Simulation summary

PW6B95-D3(BJ)//ωB97X-D3(BJ) gives the reactant complex of the gas-phase protolysis Sc(OH)2Cl + H2O → Sc(OH)3 + HCl (singlet) (remark: not checked against measurements) a relative enthalpy at 298 K (vs. separated reactants) of -94.1 kJ/mol.

PBEsol ΔSCF on r2SCAN+rVV10 geometries gives a Cl atom (bonded to Sn; one of 2 alike) of intact adsorbed SnCl4 on hydroxylated monoclinic HfO₂ (-111) facet with 2.3 terminal OH and 2.3 μ-OH groups per nm² (coverage 0.76 per nm²) (remark: its lab check passed, but had no case like this; a bond of the surface opens) a Cl 2p3/2 binding energy (referenced to the vacuum level of the adsorbate-free surface, calibrated to one measured line) of 203.90 eV.

HSE06 on r2SCAN geometries predicts that an O atom (bonded to 2 In and 1 Zn at 1.96 to 2.16 Å) in amorphous InGaZnO₄ generated with a cooling rate of 3 K/ps (defect-free, quenched sample 6) (remark: such values missed their lab check; a learned potential made the glass) has a ¹⁷O QCC (C_Q) of 5.47 MHz.

r2SCAN with half a core hole gives an O atom (neighbours Ga at 1.85 Å (which has 4 O), Ga at 2.08 Å (5 O), In at 2.12 Å (5 O); 2.16 Å from the defect) at an O vacancy (charge +2; the missing O was bonded to 1 In and 3 Ga; nearest metals In at 2.0 Å, Ga at 2.3 Å, Ga at 2.3 Å, Ga at 2.6 Å and Ga at 3.4 Å) in amorphous 1:2:1 indium-gallium-zinc oxide (1 eV broadening, energy scale calibrated to ZnO's measured peak) (remark: such values missed their lab check; a learned potential made the glass; includes a lasting rearrangement of the glass) an E_onset (O K-edge, σ = 0.25 Mb) of 531.53 eV, an O K-edge XAS intensity-weighted average energy (IWAE, 528–548 eV) of 538.66 eV, a X-ray absorption peak energy Ep (O K edge, 1st of 3 peaks) of 534.2 eV, a hν at the 2nd of 3 O K-edge absorption maxima of 537.4 eV and an O K-edge XAS peak energy E_peak (3rd of 3) of 546.1 eV.

r2SCAN-D4/SMD//B3LYP-D4 gives the reaction HF + AlCl₂(PH₂)(H₂O) → PH₃ + AlFCl₂(H₂O) in aqueous solution (undissociated molecules at 1 mol/L in pure water, no explicit solvent) (remark: checked against only a few measurements; the continuum hydrates HF too weakly) a Gibbs free energy of reaction at 25 °C of -142.6 kJ/mol.

r2SCAN+rVV10 gives antipolar orthorhombic (Pbca) HfO2 with Sc on 12.5% of the cation sites and compensating vacancies on 3.12% of the O sites (clamped to the polar phase's (111) plane at 0% biaxial strain, in its own lowest orientation, one quasi-random Hf28Sc4O62 cell) (remark: not checked against measurements) a theoretical electronic band gap (counting any defect levels) of 4.24 eV.

ωB97M-V//ωB97X-D3(BJ) gives the insertion reaction Pt(CH₃)₂(CO)₂ + SiF₂ → Pt(SiF₂CH₃)(CH₃)(CO)₂ in the gas phase an Eckart tunnelling correction κ for the highest-energy TS at 100 °C of 1.1, an Eckart tunnelling correction κ for the highest-energy TS at 200 °C of 1, an Eckart tunnelling correction κ for the highest-energy TS at 300 °C of 1 and an Eckart tunnelling correction κ for the highest-energy TS at 400 °C of 1.

r2SCAN+rVV10//rev-vdW-DF2 gives breakdown of CCHC(O)O already adsorbed on platinum (111) into CHC* and CO₂* (remark: not checked against measurements) a ΔEr (each adsorbed species calculated separately) of 0.21 eV.

HISS + transition-state theory with r2SCAN prefactors predicts that interstitial H in amorphous In2O3 (mean over sites) (remark: a learned potential made the glass; not checked against measurements; leaves out hops that are too fast for the theory, which lowers the mean) has a common logarithm of the proton jump frequency in s⁻¹ from one O to another over the lowest barrier, charge state +1, at 400 °C of 8.7.

r2SCAN+rVV10//rev-vdW-DF2 predicts that the reaction Ir(cod)(Cp)* → Ir(cod)* + (Cp)* on Ir(111) precovered with 1.2 (Cp) per nm² (1.61 nm² cell, cod: 1,5-cyclooctadiene) (remark: the same calculation in rev-vdW-DF2 missed its lab check on clean surfaces' barriers; DFT didn't follow the whole path) has an activation energy (Ea) relative to the adsorbed reactant state of 1.16 eV.

HISS predicts that Sb on Si's site next to interstitial Si in diamond cubic Si (Fd-3m) (net spin 0 μB at charge +1 and 1 μB at charge 0, in a metastable form at charge +1 and 0) (remark: such barriers missed their lab check, and real ones can be far lower) has an electron capture barrier from Marcus theory (initial charge state +1) of 0.15 eV.

rev-vdW-DF2 gives the reaction Mo((CH3)3CN)2(N(CH3)2)2* → Mo((CH3)3CN)2(CH3NCH2)(N(CH3)2)* + H* on Si-terminated tetragonal MoSi2(112) precovered with 4.8 Cl per nm² (1.65 nm² cell) (remark: this method missed its lab check on clean surfaces' barriers; the surface itself rearranges; the layer rearranges into a higher form than its reference, and a lower one may exist; any barrier to entering the layer is left out) a transition-state energy relative to the gas-phase reactant of -0.09 eV.